| crystal | symmetry | system | functional | result |
|---|---|---|---|---|
| trigonal VSn4Te10 | P-3m1 | uniaxial [11-20] strain of -2% | HSE06+D3(BJ) | density of states within about 0.4 eV of the Fermi energy 0.367 states/eV per atom; spin polarization near the Fermi level 3.57 %; largest single-site spin moment (m_max) 2.111 μ_B; strain energy Es -0.965 meV per atom; σ (uniaxial, tension positive) -0.228 GPa |
| rhombohedral VCoNiSi3 | R3m | under uniaxial strain of +2.25% in the [1-100] direction, other dimensions fixed | HSE06 hybrid DFT | theoretical band gap 0.25 eV |
| trigonal InSiTe3 | P-31m | +0.5% (0001) biaxial strain | SevenNet-l3i5+D3(BJ) (machine-learned potential) | strain energy Es 0.348 meV per atom; mean in-plane stress σ∥ (positive = tensile) 0.359 GPa |
| Sc5AlGaN7 | R3m | -0.5% biaxial strain in the (0001) plane | r2SCAN meta-GGA | lattice parameter along the a axis 3.107 angstrom; lattice parameter c 53.43 angstrom; volumetric mass density 4.679 g/cm^3; mean NN distance 2.188 angstrom; distance from aluminum to the closest atom in its first coordination shell 2.117 angstrom; maximum first-shell bond length around aluminum 2.118 angstrom |